Calculations on Rb2CdSnTe4 [I-42m] with r²SCAN yield an average electron effective mass of 0.36 m_e.

Calculations on yttrium sesquiselenide [#164] (+2.25% shear strain between [1-100] and [0001]) with HSE (remark: doubtful) yield an average electron effective mass of 0.37 m_e.

With GGA-PBEsol, we obtain for Cd6S5Se [#160] an average electron effective mass of 0.10 m_e.

Calculations on CsSrBi [#129] with r²SCAN yield an average electron effective mass of 0.19 m_e.

Calculations on Sb2SO6 [Ccce] (on the lattice of Sb2SeO6) with r²SCAN yield an average electron effective mass of 0.70 m_e.

With GGA-PBEsol, we obtain for LiLuCl4 [#88] (+2.4% biaxial strain in the (100) plane, other dimensions held) an average electron effective mass of 1.72 m_e.

With GGA-PBEsol, we obtain for Be3HgZn3Te7 [#160] (remark: doubtful) an average electron effective mass of 0.12 m_e.

With HSE06+D3(BJ), we obtain for C12H8AgN5O3 [#5] an average electron effective mass of 2.38 m_e.

With HSE, we obtain for Rb4In4As3P [#1] (on the lattice of K4In4As3P) an average electron effective mass of 0.35 m_e.

With r2SCAN+D3(BJ), we obtain for C2H6Cd [#14] an average electron effective mass of 0.81 m_e.

Calculations on GeH2Cl2 [#12] with MS0 yield an average electron effective mass of 0.56 m_e.

With MS1, we obtain for NaLi2CrF6 [#148] (remark: doubtful) an average electron effective mass of 7.76 m_e.

With r²SCAN, we obtain for KGaSiS4 [#82] (remark: doubtful) an average electron effective mass of 1.63 m_e.

Calculations on C9H7N3OS [#2] with rVV10 (remark: doubtful) yield an average electron effective mass of 6.45 m_e.

With r²SCAN, we obtain for gallium orthotantalate [#65] an average electron effective mass of 0.66 m_e.

Calculations on BaZrO3 [I4/mcm] (+2.25% shear strain between [100] and [001]) with GGA-PBEsol (remark: doubtful: the result may have an error that comes from the set-up or the analysis) yield an average electron effective mass of 0.54 m_e.